Simulation summary

Compound	Symmetry	Case	Theory	Remark	Magnetic moment [μB per atom]
Co3 Ni1	R-3m	ε_biax = +3% in the (0001) plane, all other strains zero	OFR2	-	1.45
Ag1 Br6 K2 Mn1	C2/m	FM state	LAK	-	0.40
Ca2 Ir1 O6 Ru1	C2/m	-	HSE03	doubtful	0.10
Co3 Cu1 Mo3	R3m	pressurized to 8 GPa	N12	-	0.23
alpha-nickel molybdate	-	+2.4% isotropic strain within the (001) plane	r2SCAN meta-GGA	-	0.33
Co4 Ir1 Ru1	C2/m	-	PBEsol+SOC	-	1.26
Al1 Co1 Ni2	P4/mmm	-	PBEsol+SOC	-	0.44
Mo3 Ni2 O8	P63mc	+2% strain applied along the [0001] axis	DFT (PBEsol)	doubtful: a label or description may not fit the structure that was computed	0.30